Within DFT-r2SCAN, tetragonal CuAgMnSiTe<sub>4</sub> in I-4 is found to have an average volume per atom of 28.9 A^3/atom.

monoclinic BiSbAlS<sub>4</sub>I in Cm was studied in rVV10, where its orientationally averaged effective hole mass (harmonic average) equals 0.791 m₀, its Hill shear modulus equals 18.55 GPa, its polycrystalline Young's modulus (Hill) equals 46.38 GPa and its ν<sub>H</sub> equals 0.250.